r²SCAN gives an O atom (bonded to 1 In and 2 Ga at 1.83 to 2.23 Å) in a-InGaZnO4 obtained at a quenching rate of 3 K ps⁻¹ (quenched sample no. 2, free of defects) (remark: such values missed their lab check; a learned potential made the glass) a C_Q(¹⁷O) of 4.30 MHz and a quadrupole asymmetry parameter η of 0.70.